tetragonal Ag₃TiS₄ in I4̄2m, #121 was studied in DFT (r2SCAN), where its S NQCC (absolute value) equals 7.32 MHz and its highest S NQR frequency equals 3.66 MHz.
Within DFT (r2SCAN), orthorhombic Ca₂Pd₂Sn in Immm, #71 is found to have a Pd NQCC (absolute value) of 154 MHz, a highest Pd NQR frequency of 43.6 MHz, a principal component of the electric field gradient at the tin site of 2.40 ×10²¹ V/m² and a quadrupole asymmetry parameter for tin of 0.73.
tetragonal CaPd₄Zn₈ in I4/mmm, #139 was studied in DFT (r2SCAN), where its Pd NQCC (absolute value) equals 117 MHz and its highest Pd NQR frequency equals 35.2 MHz.
trigonal CsSrAsCl₆ in P312, #149 was studied in r2SCAN+rVV10, where its Sr NQCC (absolute value) equals 25.7 MHz, its highest Sr NQR frequency equals 4.28 MHz, its principal component of the electric field gradient at the arsenic site equals -0.125 ×10²¹ V/m², its quadrupole asymmetry parameter for arsenic equals 0.00, its As NQCC (absolute value) equals 0.936 MHz and its highest As NQR frequency equals 0.468 MHz.
Within DFT (r2SCAN), tetragonal Ca₂Cu₃ZnP₄ in P4̄m2, #115 is found to have a Zn NQCC (absolute value) of 1.74 MHz and a highest Zn NQR frequency of 0.523 MHz.
Within DFT (r2SCAN), Pd2ZrAl in P4/mmm is found to have a Zr NQCC (absolute value) of 28.3 MHz, a highest Zr NQR frequency of 8.48 MHz, a principal component of the electric field gradient at the aluminum site of 0.05 ×10²¹ V/m², a quadrupole asymmetry parameter for aluminum of 0.00, an Al NQCC (absolute value) of 0.181 MHz and a highest Al NQR frequency of 0.054 MHz.
Within DFT (r2SCAN), hexagonal CaZr₂Zn₆ in P6/mmm, #191 is found to have a Zn NQCC (absolute value) of 18.2 MHz and a highest Zn NQR frequency of 5.21 MHz.
Within r2SCAN+U, trigonal CsGaUI₆ in P3̄1c, #163 is found to have a Ga NQCC (absolute value) of 0.786 MHz, a highest Ga NQR frequency of 0.437 MHz, a principal component of the electric field gradient at the iodine site of -14.7 ×10²¹ V/m², a quadrupole asymmetry parameter for iodine of 0.73, an I NQCC (absolute value) of 244 MHz and a highest I NQR frequency of 67.4 MHz.
orthorhombic ScMnP in Pnma, #62 was studied in DFT (r2SCAN), where its Mn NQCC (absolute value) equals 11.0 MHz, its highest Mn NQR frequency equals 3.06 MHz, its principal component of the electric field gradient at the phosphorus site equals 1.98 ×10²¹ V/m² and its quadrupole asymmetry parameter for phosphorus equals 0.28.
Within r2SCAN+rVV10, PbY2Br2 in R-3m is found to have a Br NQCC (absolute value) of 35.9 MHz and a highest Br NQR frequency of 18.0 MHz.
MnSbTe3 in Pnma was studied in r2SCAN+rVV10, where its Sb NQCC (absolute value) equals 149 MHz and its highest Sb NQR frequency equals 43.5 MHz.
Within DFT (r2SCAN), orthorhombic rubidium cyanate in Ima2, #46 is found to have a N NQCC (absolute value) of 0.669 MHz and a highest N NQR frequency of 0.562 MHz.
Within DFT (r2SCAN), tetragonal TiNiPdCu in I4̄m2, #119 is found to have a Ni NQCC (absolute value) of 5.56 MHz, a highest Ni NQR frequency of 2.78 MHz, a principal component of the electric field gradient at the palladium site of 2.24 ×10²¹ V/m², a quadrupole asymmetry parameter for palladium of 0.00, a Pd NQCC (absolute value) of 35.7 MHz and a highest Pd NQR frequency of 10.7 MHz.
Within DFT (r2SCAN), MgSb2H2F14 in Pnma is found to have a H NQCC (absolute value) of 0.228 MHz and a highest H NQR frequency of 0.172 MHz.
Within DFT (r2SCAN), tetragonal SrZn₂GaSn in I4mm, #107 is found to have a Zn NQCC (absolute value) of 8.74 MHz, a highest Zn NQR frequency of 2.52 MHz, a principal component of the electric field gradient at the gallium site of 2.46 ×10²¹ V/m², a quadrupole asymmetry parameter for gallium of 0.00, a Ga NQCC (absolute value) of 10.2 MHz and a highest Ga NQR frequency of 5.09 MHz.
Within r2SCAN+rVV10, tetragonal Rb₂HfBrCl₅ in I4mm, #107 is found to have a Hf NQCC (absolute value) of 421 MHz, a highest Hf NQR frequency of 90.3 MHz, a principal component of the electric field gradient at the bromine site of 11.4 ×10²¹ V/m², a quadrupole asymmetry parameter for bromine of 0.00, a Br NQCC (absolute value) of 85.2 MHz and a highest Br NQR frequency of 42.6 MHz.
orthorhombic SrIr₂Ga₂ in Fddd, #70 was studied in DFT (r2SCAN), where its Ga NQCC (absolute value) equals 59.6 MHz and its highest Ga NQR frequency equals 32.4 MHz.
rhombohedral MoPd₂Au in R3̄m, #166 was studied in DFT (r2SCAN), where its Pd NQCC (absolute value) equals 94.5 MHz and its highest Pd NQR frequency equals 28.3 MHz.
Zn2Ga3Al2 in Immm was studied in DFT (r2SCAN), where its Al NQCC (absolute value) equals 1.42 MHz and its highest Al NQR frequency equals 0.417 MHz.
Within DFT (r2SCAN), monoclinic CsK₂AlF₆ in P2₁/c, #14 is found to have a K NQCC (absolute value) of 3.17 MHz, a highest K NQR frequency of 1.70 MHz, a principal component of the electric field gradient at the aluminum site of -0.24 ×10²¹ V/m², a quadrupole asymmetry parameter for aluminum of 0.93, an Al NQCC (absolute value) of 0.849 MHz and a highest Al NQR frequency of 0.227 MHz.
orthorhombic La₂MgZnSe₅ in Cmc2₁, #36 was studied in DFT (r2SCAN), where its Zn NQCC (absolute value) equals 14.9 MHz and its highest Zn NQR frequency equals 4.47 MHz.
tetragonal Sr₂Ir₄GaSn₃ in P4̄m2, #115 was studied in DFT (r2SCAN), where its Ga NQCC (absolute value) equals 3.95 MHz and its highest Ga NQR frequency equals 1.98 MHz.
rhombohedral Cs₃Rb₃MgCl₈ in R3̄m, #166 was studied in r2SCAN+rVV10, where its Rb NQCC (absolute value) equals 15.2 MHz, its highest Rb NQR frequency equals 7.93 MHz, its principal component of the electric field gradient at the magnesium site equals 0.049 ×10²¹ V/m², its quadrupole asymmetry parameter for magnesium equals 0.00, its Mg NQCC (absolute value) equals 0.235 MHz and its highest Mg NQR frequency equals 0.070 MHz.
Within DFT (r2SCAN), tetragonal Sc₃Cu₂Ga in P4/mmm, #123 is found to have a Ga NQCC (absolute value) of 13.9 MHz and a highest Ga NQR frequency of 6.96 MHz.